Computed values

Within DFT (r2SCAN), CuCl2 (Pnnm, orthorhombic) is found to have an elastic shear modulus of 11 GPa and an E-modulus of 28 GPa.

Within DFT (r2SCAN), the (121) facet of Ca2GeO4 (Pnma, orthorhombic) is found to have a surface energy σ of 1.11 J/m2.

LiCaTiTaO6 (P42/n) was studied in hybrid DFT (HSE06), where its calculated Eg^dir equals 4.03 eV and its calculated band gap including spin-orbit coupling equals 4.01 eV.

The (211) surface of DyAlB4 (Pbam) was studied in DFT (r2SCAN), where its surface energy σ equals 2.02 J/m2.